DFT results

polar orthorhombic HfO2 (space group Pca2₁) ((111) film, -3% biaxial strain, single domain, axis 1 = long axis, axis 3 ∥ P (fluorite reference)) was studied in DFT-LDA (remark: not checked against measurements), where its stiffness tensor element c11 equals 494 GPa, its stiffness tensor element c22 equals 441 GPa, its stiffness tensor element c33 equals 396 GPa, its stiffness tensor element c23 equals 155 GPa, its stiffness tensor element c13 equals 168 GPa and its stiffness tensor element c12 equals 220 GPa.
Within GGA-PBEsol, polar orthorhombic ZrO2 whose cation sites are 6.25% Y and 6.25% Gd, with 3.12% of the O sites vacant to compensate (at zero stress, single quasirandom Zr28Y2Gd2O62 supercell without domain walls, tensor axes: 1 long axis, 3 along P (P = 0 in fluorite)) (remark: not checked against measurements; a more distorted form of the stress-free polar phase is lower) is found to have a stiffness tensor element c11 of 324 GPa, a stiffness tensor element c22 of 349 GPa, a stiffness tensor element c33 of 363 GPa, a stiffness tensor element c23 of 131 GPa, a stiffness tensor element c13 of 118 GPa and a stiffness tensor element c12 of 139 GPa.
O-doped wurtzite Ga0.75Sc0.25N with O on 6.25% of anion sites and charge-compensating vacancies on 2.08% of cation sites (unstressed single-domain crystal, disorder represented by a single Ga35Sc12N45O3 quasirandom cell) was studied in r²SCAN+rVV10 (remark: not checked against measurements), where its stiffness tensor element c11 equals 286 GPa, its stiffness tensor element c12 equals 135 GPa, its stiffness tensor element c13 equals 116 GPa, its stiffness tensor element c33 equals 251 GPa and its stiffness tensor element c44 equals 76 GPa.
Within DFT-LDA, polar orthorhombic HfO2 (Pca2₁) with N on 3.12% of anion sites, charge-compensated by vacancies on 1.56% of O sites (fully relaxed (zero stress), Hf32O61N2 supercell, single ferroelectric domain, Voigt axes 1 ∥ long lattice vector and 3 ∥ P counted from fluorite) (remark: not checked against measurements) is found to have a stiffness tensor element c11 of 428 GPa, a stiffness tensor element c22 of 414 GPa, a stiffness tensor element c33 of 414 GPa, a stiffness tensor element c23 of 144 GPa, a stiffness tensor element c13 of 138 GPa and a stiffness tensor element c12 of 173 GPa.